Computed values

## VRh3 in Pm-3m, (311) surface, 4.5 Å film
PBEsol results
surface energy: 2.86 J/m²

## monoclinic CuAl2(010) surface in P2_1/m, thickness t = 9.7 Å
BEEF-vdW results
remark: doubtful: it includes the strain energy of another functional's geometry
surface energy: 1.06 J/m²

## rhombohedral In3VMg2S8 in R-3m, neutral Cu at an interstitial site (Cu_i), cell size N_atoms = 28
PBEsol results
density of states within about 0.4 eV of the Fermi level: 0.227 states/eV per atom
spin polarisation near the Fermi level: 95.09 %
net spin moment of the cell: 5 μB
largest spin moment on one atom: 2.027 μB

## monoclinic Zn3CaF8 in Cm, neutral missing Zn atom (v_Zn) (site 1 of 3), cell size N_atoms = 36
PBEsol results
remark: doubtful: the moment doesn't fit the electron count, so bands are partly filled on this k-mesh
net spin moment of the cell: 1.156 μB
largest spin moment on one atom: 0.116 μB

## orthorhombic Sn2InPd3(110) surface in Cmcm, thickness t = 12.2 Å
PBEsol results
theoretical band gap: 0.00 eV

## orthorhombic Mo2W5Ta in Pbam, neutral antisite W on the Mo sublattice (W_Mo), 32-atom supercell, elemental reference states
PBEsol results
formation energy: 0.06 eV

## rhombohedral PbRb4Br6 in R-3c, neutral missing Br atom (v_Br), 44-atom supercell, elemental reference states
r2SCAN results
formation energy: 3.44 eV

## monoclinic Ga2InTe3 in Cm, atomically thin sheet, layer number N = 1
r2SCAN+rVV10 results
mean electron effective mass: 0.34 electron masses

## rhombohedral BiCs3Te3 in R3m
MACE-MPA-0+D3(BJ) (machine-learned potential) results
volume: 48.2 Å³ per atom

## Ca3TaN3 in Cmcm
PBEsol results
remark: without LO-TO splitting
highest zone-center phonon frequency: 795 cm⁻¹

## trigonal AlGa5N3As3(10-10) surface in P31m, thickness t = 10.7 Å
PET-MAD-S 1.6 (machine-learned potential) results
surface energy: -0.12 J/m²

## NiPd3Fe2, (100) thin film, ~12 Å thick ({112} of the parent tetragonal lattice), outermost Fe replaced by Co
HSE06 results
work function: 4.30 eV

## tetragonal Ni3CoHf2Si4 in P-4m2
PBEsol+DMFT results
largest lasting moment of a d shell in the paramagnet: 0.300 μB
largest instantaneous moment of a d shell: 1.365 μB

## Y3Se2 in R-3c, (10-10) surface, 7.9 Å film
PET-OMAD-S (machine-learned potential) results
surface energy: 0.93 J/m²

## ZrPd2P2 in P-3m1
HISS results
density of states within about 0.4 eV of the Fermi level: 0.472 states/eV per atom

## Y2Au3Ge in Pmm2
PBEsol results
density of states within about 0.4 eV of the Fermi level: 0.482 states/eV per atom

## trigonal LaMg2As2 in P-3m1
r2SCAN results
theoretical band gap: 0.00 eV

## tetragonal CaBaSb(100) surface in P4/nmm, thickness t = 4.9 Å
vdW-DF3-opt1 results
work function: 2.53 eV

## orthorhombic Na3Sr2CaSb2Bi in Amm2, neutral missing Na atom (v_Na) (site 2 of 2), cell size N_atoms = 36
HSE06 results
theoretical widest gap near the Fermi level: 0.793 eV
theoretical gap between filled and empty levels: 0.000 eV

## hexagonal ZrSe2 in P6_3mc, atomically thin sheet, 4 layers thick
HSE06+D3 results
mean electron effective mass: 0.38 electron masses

## antifluorite Li2S in Fm-3m, neutral H at an interstitial site (H_i), cell size N_atoms = 48
PBEsol results
net spin moment of the cell: 1 μB
largest spin moment on one atom: 0.259 μB

## UCu2Ge2 in I4/mmm, (100) surface, 7.9 Å film
r2SCAN results
density of states within about 0.2 eV of the Fermi level: 0.613 states/eV per atom
spin polarisation near the Fermi level: 37.45 %
largest spin moment on one atom: 2.779 μB

## La3NiCu3 in C2/m, (100) surface, 10.0 Å film
vdW-DF results
work function: 2.49 eV

## hexagonal YCaS2(11-20) surface in P6_3/mmc, thickness t = 5.8 Å
HSE06 results
density of states within about 0.2 eV of the Fermi level: 0.455 states/eV per atom

## tetragonal HfNi2Ge2(100) surface in I4/mmm, thickness t = 7.6 Å
r2SCAN results
work function: 4.64 eV

## Hf2CrIn in P4/mmm
r2SCAN results
remark: without LO-TO splitting
highest zone-center phonon frequency: 219 cm⁻¹

## tetragonal GaZn3Ag12 in P4/mmm, neutral missing Ag atom (v_Ag) (site 5 of 5), cell size N_atoms = 32
r2SCAN results
density of states within about 0.4 eV of the Fermi level: 0.272 states/eV per atom

## trigonal ZrGe2O6(10-11) surface in P-31m, thickness t = 12.4 Å
PBEsol results
theoretical band gap: 3.19 eV

## tetragonal La8Ge5Sb in I-4, neutral missing Ge atom (v_Ge) (site 2 of 2), 28-atom supercell, elemental reference states
PET-OMat-S (machine-learned potential) results
formation energy: 2.47 eV

## rhombohedral Ti3Nb2C5 in R-3m, neutral N at an interstitial site (N_i), 40-atom supercell, elemental reference states
r2SCAN results
formation energy: 3.46 eV

## monoclinic PtSn2S6 in C2/m
GAM results
mean electronic relative permittivity: 7.745
long-wavelength refractive index (mean over directions): 2.783

## orthorhombic AgTaHf2 in Ama2
PET-OMAD-S (machine-learned potential) results
transverse speed of sound in a polycrystal: 1.911 km/s
elastic Debye temperature: 238.8 K